| Compound | Case | Functional | Remark | Result |
|---|---|---|---|---|
| free pair of neutral helium and lanthanum atoms | lowest electronic state found, unrestricted calculation | scalar-relativistic ωB97M-V | unlike r2SCAN's | net number of unpaired electrons at 0.1 Å 3; net number of unpaired electrons at 0.15 Å 1; net number of unpaired electrons at 0.2 Å 1; net number of unpaired electrons at 0.3 Å 1; net number of unpaired electrons at 0.5 Å 1; net number of unpaired electrons at 0.6 Å 1 |
| free pair of neutral nitrogen and gallium atoms | lowest electronic state found, unrestricted calculation | scalar-relativistic r²SCAN | - | net number of unpaired electrons at 1.5 Å 2; net number of unpaired electrons at 1.6 Å 2 |
| an isolated pair of neutral Se and Nb atoms | lowest electronic state found, spin-unrestricted | scalar-relativistic r²SCAN | - | net number of unpaired electrons at 0.7 Å 1; net number of unpaired electrons at 0.8 Å 1; net number of unpaired electrons at 0.9 Å 1; net number of unpaired electrons at 1 Å 1; net number of unpaired electrons at 1.1 Å 1; net number of unpaired electrons at 1.2 Å 3 |
| an isolated pair of neutral Al and As atoms | lowest electronic state found, spin-unrestricted | scalar-relativistic ωB97M-V | unlike r2SCAN's | net number of unpaired electrons at 0.3 Å 0.00; net number of unpaired electrons at 0.35 Å 0.00 |
| an isolated pair of neutral Co and Ru atoms | lowest electronic state found, spin-unrestricted | scalar-relativistic MP2 | less sure, as one determinant describes the pair poorly; unlike r2SCAN's | net number of unpaired electrons at 0.9 Å 1; net number of unpaired electrons at 1.6 Å 1; net number of unpaired electrons at 1.8 Å 1 |
| free pair of neutral gallium and rhodium atoms | lowest electronic state found, unrestricted calculation | scalar-relativistic r²SCAN | - | net number of unpaired electrons at 0.8 Å 0.00; net number of unpaired electrons at 0.9 Å 0.00; net number of unpaired electrons at 1 Å 0.00; net number of unpaired electrons at 1.1 Å 0.00; net number of unpaired electrons at 1.2 Å 0.00; net number of unpaired electrons at 1.3 Å 0.00 |
| an isolated pair of neutral N and Br atoms | lowest electronic state found, spin-unrestricted | scalar-relativistic r²SCAN | - | net number of unpaired electrons at 1.6 Å 2 |
| free pair of neutral gold and thallium atoms | lowest electronic state found, unrestricted calculation | scalar-relativistic r²SCAN | - | net number of unpaired electrons at 0.45 Å 2; net number of unpaired electrons at 0.6 Å 2; net number of unpaired electrons at 0.7 Å 2; net number of unpaired electrons at 0.8 Å 2; net number of unpaired electrons at 0.9 Å 2; net number of unpaired electrons at 1 Å 2 |
| free pair of neutral fluorine and iridium atoms | lowest electronic state found, unrestricted calculation | scalar-relativistic r²SCAN | - | net number of unpaired electrons at 0.5 Å 2; net number of unpaired electrons at 0.6 Å 2; net number of unpaired electrons at 0.7 Å 2; net number of unpaired electrons at 0.8 Å 2; net number of unpaired electrons at 0.9 Å 2; net number of unpaired electrons at 1 Å 2 |
| free pair of neutral manganese and copper atoms | lowest electronic state found, unrestricted calculation | scalar-relativistic r²SCAN | - | net number of unpaired electrons at 0.25 Å 2; net number of unpaired electrons at 0.3 Å 2; net number of unpaired electrons at 0.35 Å 2; net number of unpaired electrons at 0.4 Å 2; net number of unpaired electrons at 0.45 Å 2; net number of unpaired electrons at 0.6 Å 2 |
| free pair of neutral potassium and manganese atoms | lowest electronic state found, unrestricted calculation | scalar-relativistic r²SCAN | - | net number of unpaired electrons at 0.2 Å 0.00; net number of unpaired electrons at 0.25 Å 0.00; net number of unpaired electrons at 0.3 Å 0.00; net number of unpaired electrons at 0.35 Å 0.00; net number of unpaired electrons at 0.4 Å 0.00; net number of unpaired electrons at 0.45 Å 0.00 |
| an isolated pair of neutral He and Se atoms | lowest electronic state found, spin-unrestricted | scalar-relativistic ωB97M-V | unlike r2SCAN's | net number of unpaired electrons at 1.8 Å 0.00 |
| an isolated pair of neutral H and Ta atoms | lowest electronic state found, spin-unrestricted | scalar-relativistic ωB97M-V | unlike r2SCAN's | net number of unpaired electrons at 0.5 Å 2; net number of unpaired electrons at 0.9 Å 2; net number of unpaired electrons at 1 Å 2; net number of unpaired electrons at 1.1 Å 2; net number of unpaired electrons at 1.2 Å 2; net number of unpaired electrons at 1.3 Å 2 |
| free pair of neutral neon and tellurium atoms | lowest electronic state found, unrestricted calculation | scalar-relativistic PBE0 | unlike r2SCAN's | net number of unpaired electrons at 0.3 Å 0.00 |
| free pair of neutral beryllium and carbon atoms | lowest electronic state found, unrestricted calculation | scalar-relativistic r²SCAN | - | net number of unpaired electrons at 0.6 Å 0.00; net number of unpaired electrons at 0.7 Å 0.00; net number of unpaired electrons at 0.8 Å 0.00; net number of unpaired electrons at 0.9 Å 0.00; net number of unpaired electrons at 1 Å 0.00; net number of unpaired electrons at 1.1 Å 2 |
| an isolated pair of neutral As and Hg atoms | lowest electronic state found, spin-unrestricted | scalar-relativistic r²SCAN | - | net number of unpaired electrons at 2.6 Å 3; net number of unpaired electrons at 2.8 Å 3 |
| an isolated pair of neutral Be and Os atoms | lowest electronic state found, spin-unrestricted | scalar-relativistic Hartree-Fock | unlike r2SCAN's | net number of unpaired electrons at 1.8 Å 4 |
| free pair of neutral lithium and lutetium atoms | lowest electronic state found, unrestricted calculation | scalar-relativistic r²SCAN | - | net number of unpaired electrons at 1.5 Å 2; net number of unpaired electrons at 1.6 Å 2; net number of unpaired electrons at 1.8 Å 2; net number of unpaired electrons at 2 Å 2; net number of unpaired electrons at 2.2 Å 2; net number of unpaired electrons at 2.4 Å 2 |
| free pair of neutral carbon and technetium atoms | lowest electronic state found, unrestricted calculation | scalar-relativistic MP2 | unlike r2SCAN's | net number of unpaired electrons at 1.3 Å 1; net number of unpaired electrons at 1.4 Å 1 |
| free pair of neutral boron and argon atoms | lowest electronic state found, unrestricted calculation | scalar-relativistic r²SCAN | - | net number of unpaired electrons at 2.2 Å 1; net number of unpaired electrons at 2.4 Å 1; net number of unpaired electrons at 2.6 Å 1; net number of unpaired electrons at 2.8 Å 1; net number of unpaired electrons at 3 Å 1 |
| free pair of neutral nickel and lanthanum atoms | lowest electronic state found, unrestricted calculation | scalar-relativistic r²SCAN | - | net number of unpaired electrons at 1.3 Å 1; net number of unpaired electrons at 1.4 Å 1; net number of unpaired electrons at 1.5 Å 1; net number of unpaired electrons at 1.6 Å 1; net number of unpaired electrons at 1.8 Å 1; net number of unpaired electrons at 2 Å 1 |
| free pair of neutral iron and rubidium atoms | lowest electronic state found, unrestricted calculation | scalar-relativistic r²SCAN | - | net number of unpaired electrons at 1.2 Å 1; net number of unpaired electrons at 1.3 Å 1; net number of unpaired electrons at 1.4 Å 1; net number of unpaired electrons at 1.5 Å 1; net number of unpaired electrons at 1.6 Å 1; net number of unpaired electrons at 1.8 Å 3 |
| an isolated pair of neutral C and S atoms | lowest electronic state found, spin-unrestricted | scalar-relativistic r²SCAN | - | net number of unpaired electrons at 0.8 Å 0.00; net number of unpaired electrons at 0.9 Å 0.00; net number of unpaired electrons at 1 Å 0.00; net number of unpaired electrons at 1.1 Å 0.00; net number of unpaired electrons at 1.2 Å 0.00; net number of unpaired electrons at 1.3 Å 0.00 |
| free pair of neutral chromium and lutetium atoms | lowest electronic state found, unrestricted calculation | scalar-relativistic Hartree-Fock | unlike r2SCAN's | net number of unpaired electrons at 2.4 Å 7 |
| an isolated pair of neutral Fe and Sb atoms | lowest electronic state found, spin-unrestricted | scalar-relativistic MP2 | less sure, as one determinant describes the pair poorly; unlike r2SCAN's | net number of unpaired electrons at 1.4 Å 1 |
| free pair of neutral manganese and cadmium atoms | lowest electronic state found, unrestricted calculation | scalar-relativistic r²SCAN | spin-contaminated, so the true ground state's may differ | net number of unpaired electrons at 2.2 Å 5 |
| free pair of neutral hafnium and tantalum atoms | lowest electronic state found, unrestricted calculation | scalar-relativistic r²SCAN | - | net number of unpaired electrons at 1.5 Å 1; net number of unpaired electrons at 1.6 Å 1; net number of unpaired electrons at 2 Å 3; net number of unpaired electrons at 2.2 Å 3 |
| free pair of neutral fluorine and niobium atoms | lowest electronic state found, unrestricted calculation | scalar-relativistic ωB97M-V | unlike r2SCAN's | net number of unpaired electrons at 0.7 Å 0.00; net number of unpaired electrons at 1.1 Å 2; net number of unpaired electrons at 1.2 Å 2; net number of unpaired electrons at 1.5 Å 2; net number of unpaired electrons at 1.6 Å 2 |
| free pair of neutral beryllium and selenium atoms | lowest electronic state found, unrestricted calculation | scalar-relativistic r²SCAN | - | net number of unpaired electrons at 0.1 Å 2; net number of unpaired electrons at 0.15 Å 0.00; net number of unpaired electrons at 0.2 Å 0.00; net number of unpaired electrons at 0.25 Å 0.00; net number of unpaired electrons at 0.3 Å 0.00; net number of unpaired electrons at 0.35 Å 0.00 |
| free pair of neutral bromine and tungsten atoms | lowest electronic state found, unrestricted calculation | scalar-relativistic Hartree-Fock | unlike r2SCAN's | net number of unpaired electrons at 0.4 Å 3; net number of unpaired electrons at 0.5 Å 3; net number of unpaired electrons at 0.7 Å 3; net number of unpaired electrons at 0.8 Å 3; net number of unpaired electrons at 0.9 Å 3; net number of unpaired electrons at 1 Å 3 |
| free pair of neutral rubidium and xenon atoms | lowest electronic state found, unrestricted calculation | scalar-relativistic r²SCAN | - | net number of unpaired electrons at 0.7 Å 1; net number of unpaired electrons at 0.8 Å 1; net number of unpaired electrons at 0.9 Å 1; net number of unpaired electrons at 1 Å 1; net number of unpaired electrons at 1.1 Å 3; net number of unpaired electrons at 1.2 Å 3 |
| free pair of neutral neon and tantalum atoms | lowest electronic state found, unrestricted calculation | scalar-relativistic r²SCAN | - | net number of unpaired electrons at 1.2 Å 1; net number of unpaired electrons at 1.3 Å 3; net number of unpaired electrons at 1.4 Å 3; net number of unpaired electrons at 1.5 Å 3; net number of unpaired electrons at 1.6 Å 3; net number of unpaired electrons at 1.8 Å 3 |